Calculated properties

Task: estimate the r2SCAN-D4//ωB97X-D3(BJ) result for the gas-phase dissociative ionization e⁻ + AlMe(OH)2 → AlMe(OH)⁺ + OH + 2 e⁻ (remark: not checked against measurements).
Answer: reaction threshold energy from thermochemistry at 0 K 12.07 eV

Task: estimate the r2SCAN+rVV10 result for the band of the antisymmetric Ge-H stretch of GeH3 bonded to Si (2 modes per cell) at the reacting site after the step GeH4(g) → GeH3* + H* (at the two atoms of one dimer (bare Si and bare Si)) on clean Si(001)-2×1 (2.4 nm² cell) (remark: the product may have lower forms).
Answer: ν̃_harm of the band's lowest-wavenumber component 2135 cm-1, highest harmonic normal-mode frequency within the band 2150 cm-1, harmonic wavenumber ν̃ probed by a surface-normal electric field 2150 cm-1 and harmonic frequency for in-plane polarization 2138 cm-1

Q: What does ωB97M-V//PBE0-D3(BJ) give for gaseous NiCl2(SMe2)?
A: The ground-state spin multiplicity is 3.

Q: What does r2SCAN+rVV10 give for t-Hf0.5Zr0.5O2:Al (P42/nmc) with 6.25% Al on the cation sublattice and 1.56% charge-compensating V_O on the O sublattice (lattice-matched to the polar phase's (111) plane under +1% biaxial strain, own minimum-energy orientation, cation disorder from a single Hf15Zr15Al2O63 SQS) (remark: the tetragonal cell is distorted, and is tetragonal only on average)?
A: The mass per unit volume is 7.970 g/cm3 and the effective polar vibrational mode frequency is 214 cm-1.

Task: estimate the r2SCAN on r2SCAN+rVV10 geometries result for a Hf atom (in C6H18HfN3O3; bonded to 3 N and O, and to 2 O of the surface) of the adsorbed product of the step O-Hf(NMe2)3* + O3 → O-Hf(NMe2)2(NMeCH2-OOOH)* (earlier: Hf(NMe2)4 binds at O-H and loses NMe2 as HNMe2) on monoclinic HfO2(-111) hydroxylated to 2.3 bridged and 2.3 terminal OH groups/nm² (adsorbate coverage of 0.76 per nm²) (remark: the product may have lower forms).
Answer: initial-state Bader charge of Hf (no core hole) 2.46 e, atoms-in-molecules (AIM) charge on Hf with the core vacancy present and its charge counted 2.51 e and core-hole-induced increase in the adsorbate's Bader electron count (overestimates CT) 0.35

Task: estimate the ωB97M-V without VV10//ωB97X-D3(BJ) result for gaseous FeBr(CO) (name: bromo(carbonyl)iron).
Answer: dipole moment 3.44 D

Task: estimate the r2SCAN on r2SCAN+rVV10 geometries result for intact adsorbed HCOOH on amorphous Si3N4 (NH2: 4.3 nm⁻², NH: 4.3 nm⁻²) (adsorbate coverage of 0.86 per nm²) (remark: one small patch, and a learned potential made the glass; the surface is metastable, as it has a lower form).
Answer: change in the vacuum energy level from the adsorbate-free to the adsorbate-covered surface 0.56 eV

Task: estimate the RPBE ΔSCF on r2SCAN+rVV10 geometries result for a C atom (bonded to O and S, and to Ir of the surface) of intact adsorbed COS on adsorbate-free Ir(111) (adsorbate coverage of 0.98 per nm²) (remark: its lab check passed, but had no case like this; at best metastable, as a reacted form is lower).
Answer: C 1s binding energy (referenced to the Fermi level, calibrated to one measured line) 286.27 eV

Q: What does HSE06-D3(BJ)//r2SCAN+rVV10 give for the reaction Mg (adatom) + Al (top layer) → Mg (top layer) + Al (adatom) (an adatom's exchange into the top layer) on clean AlN(10-10) (1.23 nm² cell) (remark: not checked against measurements)?
A: The ΔE_rxn is 0.18 eV.

Task: estimate the ωB97X-D3(BJ) result for gaseous PdOCl (name: chlorooxopalladium).
Answer: harmonic frequency ω_1 (of 4 modes, lowest first) 113 cm-1, harmonic frequency ω_2 (of 4 modes, lowest first) 114 cm-1, harmonic frequency ω_3 (of 4 modes, lowest first) 386 cm-1 and harmonic frequency ω_4 (of 4 modes, lowest first) 741 cm-1

Q: What does LAK + Boltzmann transport with a constant mean free path give for Al2Sr3Ge2 [Immm, orthorhombic] (r²SCAN geometry, a < b < c setting) (remark: the same calculation in r2SCAN missed its lab check; so anisotropic that a polycrystal's value can lie far from the mean)?
A: The single-band carrier concentration at 295 K from the absolute value of the mean RH is 4.86 ×10²² cm⁻³ and the Hall-effect mobility at 295 K per nm of carrier mean free path is 0.287 cm²/(V s).

Task: estimate the transition-state theory on optB88-vdW//r2SCAN+rVV10 result for the reaction O-H* + MoOCl4 → O-MoOCl3* + HCl on a-SiO2 (4.1 OH/nm²) (in-plane cell area 1.45 nm², pressure of the gas 10 Pa) (remark: r2SCAN+rVV10 missed its lab check on sticking probabilities; one patch of a glass that a learned potential made; the slab has a lower form).
Answer: log10 of the site-normalized net reaction rate in s⁻¹ at 150 °C, with competing channels neglected 3.7, log10 of the site-normalized net reaction rate in s⁻¹ at 250 °C, with competing channels neglected 3.1, log10 of the site-normalized net reaction rate in s⁻¹ at 350 °C, with competing channels neglected 2.5 and log10 of the site-normalized net reaction rate in s⁻¹ at 450 °C, with competing channels neglected 2.0

Task: estimate the HSE06 on r2SCAN geometries result for an O atom (bonded to 1 In and 3 Zn; 3.38 Å from the defect) at an O vacancy holding one H (charge +1; as H on metal; the missing O was bonded to 2 In and 1 Zn; nearest metals In at 2.1 Å, In at 2.1 Å, Zn at 2.7 Å, Zn at 3.6 Å and Zn at 3.6 Å) in amorphous InGaZnO4 of low density (5.53 g/cm³) (remark: such values missed their lab check; a learned potential made the glass; the sign means little, as η is near 1).
Answer: ¹⁷O QCC (C_Q) 2.92 MHz

Q: What does HSE06+rVV10 on r2SCAN+rVV10 geometries give for one Cr atom on free-standing monolayer 1H-WS2 with two neighbouring empty S columns (remark: the same calculation in r2SCAN+rVV10 missed its lab check; a lower path may be missing)?
A: The energy of the transition state for crossing the sheet, with the free atom as zero is 0.30 eV and the saddle-point energy for permeation through the sheet, relative to an adatom on the pristine sheet is 1.13 eV.

Task: estimate the r2SCAN-D4/SMD//B3LYP-D4 with no outer waters result for the aqueous conversion of [CeF4(H2O)4] (dodecahedral, singlet) to [CeF4(H2O)3] (pentagonal bipyramidal, singlet) (balanced with H2O(l)) (remark: not checked against measurements).
Answer: standard Gibbs energy difference (products − reactants) at 25 °C -2.3 kJ mol⁻¹

Task: estimate the r2SCAN+rVV10 result for the 12-cation-layer α-Al2O3(10-10) slab (corundum, R-3c) in vacuum (indexed using lattice parameters 4.8, 4.8 and 13.0 Å, applied biaxial strain of -2%, nothing adsorbed) (remark: this method missed its lab check).
Answer: (d_1,2 − d_bulk)/d_bulk for cation planes numbered from the surface (mean over both sides of the slab) -0.6 %, (d_2,3 − d_bulk)/d_bulk for cation planes numbered from the surface (mean over both sides of the slab) 11.0 %, (d_3,4 − d_bulk)/d_bulk for cation planes numbered from the surface (mean over both sides of the slab) -1.4 %, (d_4,5 − d_bulk)/d_bulk for cation planes numbered from the surface (mean over both sides of the slab) 1.6 %, (d_5,6 − d_bulk)/d_bulk for cation planes numbered from the surface (mean over both sides of the slab) -0.8 % and (d_6,7 − d_bulk)/d_bulk for cation planes numbered from the surface (mean over both sides of the slab) 0.9 %

Q: What does scalar-relativistic PBE0 give for a free pair of neutral potassium and palladium atoms (head-on approach along the lowest potential curve found, at the stated c.m. energy) (remark: not checked against measurements)?
A: The classical turning point at 1 eV is 1.883 angstrom, the classical turning point at 3 eV is 1.740 angstrom, the classical turning point at 10 eV is 1.527 angstrom, the classical turning point at 30 eV is 1.300 angstrom, the classical turning point at 100 eV is 1.032 angstrom and the classical turning point at 300 eV is 0.806 angstrom.

Task: estimate the r2SCAN+rVV10 with PBEsol's Born charges and ε∞ result for SrTiO3 (perovskite, 4 f.u.) with Ca-for-Ti substitution (×1) and O vacancy (×1) (lowest-energy configuration found, relaxed at zero stress, space group Cm, pseudocubic axes a ≤ b ≤ c, single domain, clamped, 0 K) (remark: this method missed its lab check; the perovskite cell is partly reconstructed; the cell is polar, so this may be a frozen ferroelectric's response; omits the quantum motion that keeps real SrTiO3 non-polar).
Answer: orientationally averaged static dielectric constant 37.0, static dielectric constant along a 43.1, static εr along b 52.3 and static relative permittivity along the c axis 15.7

Q: What does ωB97X-D3(BJ) give for gaseous FeCl2(CO)3⁻ (doublet, anion of: tricarbonyldichloroiron)?
A: The maximum C-Fe-Cl angle is 121 degrees and the angle between two Fe–Cl bonds is 119 degrees.

Task: estimate the PBEsol ΔSCF on r2SCAN+rVV10 geometries result for a Si atom (in C6H19N2Si, which has no bond to the surface; bonded to 2 N and 2 C) of reacted SiMe2(NMe2)2 (turned into C6H19N2Si (with H from the slab, with no bond to the surface)) on OH-terminated anatase TiO2(001) (4.7 terminal OH nm⁻²) (adsorbate coverage of 0.78 per nm²) (remark: not checked against measurements; the real surface's full reconstruction is left out; other products may be lower).
Answer: Si 2p3/2 XPS peak shift in binding energy, referenced to the Si site bonded to 2 N and 2 C in SiMe2(NMe2)2 gas 1.40 eV

Q: What does optB88-vdW//rev-vdW-DF2 give for CH3CCHCCH2* → CH2CCHCCH2* + H* on Al/Ni-terminated NiAl(110) (remark: not checked against measurements)?
A: The surface reaction energy ΔE, each adsorbate in its own cell is 0.23 eV.

Task: estimate the LAK + Boltzmann transport with a constant relaxation time result for Pt2LuSi2 [I4/mmm, tetragonal] (relaxed using the r2SCAN functional) (remark: the same calculation in r2SCAN missed its lab check on Hall coefficients for a constant mean free path; a component's sign depends on the scattering that is assumed).
Answer: ordinary Hall coefficient for B ∥ a and ωcτ ≪ 1 at 295 K (RH < 0 for electrons) 1.63 ×10⁻¹⁰ m³/C, low-field ordinary Hall coeff. (295 K, B ∥ c, n-type negative) -0.921 ×10⁻¹⁰ m³/C and direction-averaged ordinary low-field Hall coefficient RH at 295 K (negative for electrons) 0.781 ×10⁻¹⁰ m³/C

Task: estimate the r2SCAN ΔSCF on r2SCAN+rVV10 geometries result for a Cl atom (bonded to 4 Cu of the surface) of reacted MoO2Cl2 (split into ClMoO2 (on Cu) and Cl (on Cu)) on bare Cu(100) (coverage 0.99 per nm²) (remark: not checked against measurements; other products may be lower).
Answer: Cl 2p3/2 XPS chemical shift referenced to Cl bonded to Mo in the free MoO2Cl2 molecule after addition of the adsorbate-free surface's work function -3.24 eV, initial-state contribution to the Cl 2p3/2 core-level shift relative to Cl bonded to Mo in gas-phase MoO2Cl2, with the work function of the adsorbate-free surface added -0.36 eV and Cl 2p3/2 core-level shift minus its initial-state part, both relative to Cl bonded to Mo in gas-phase MoO2Cl2 and with the adsorbate-free surface work function added -2.88 eV

Q: What does ωB97M-V with measured sublimation enthalpies give for the reaction 1/2 [RhCl(PF3)2]2(g) + 1/4 CH3OH(g) → Rh(s) + 2 PF3(g) + 1/4 CO(g) + HCl(g) (remark: this method missed its lab check)?
A: The ΔHr at 298 K is 0.82 eV.